Calculated properties

Task: estimate the DFT (LDA) result for 8H-ZnS [P63mc] (+4.5% uniaxial strain along [0001], other dimensions held).
Answer: ΔE vs. the undeformed cell 17.23 meV/atom and uniaxial tensile stress (negative in compression) 6.307 GPa

Q: What does PET-OMat-S+D3(BJ) (machine-learned potential) give for KLaNBr [R3m]?
A: The cell volume per atom is 24.9 Å³/atom.

Task: estimate the MACE-MPA-0 (machine-learned potential) result for CdTiO2Te [P4/mmm].
Answer: lowest optical phonon frequency at Γ (imaginary shown as negative) -337.1 cm^-1

Task: estimate the DFT-PBEsol result for NbWAl6 [P4/mmm] (at 12 GPa).
Answer: average DOS within approximately ±0.2 eV of the Fermi level 0.417 states/eV per atom